First-principles data

GeO₆Sc₂Zn [I4/m, #87] was studied in r2SCAN+rVV10, where its conduction-band effective mass equals 1.62 m0.
Within DFT-PBE, GaAlO3 [Cm] (+0.75% biaxial strain in the (100) plane) is found to have a conduction-band effective mass of 0.32 m0.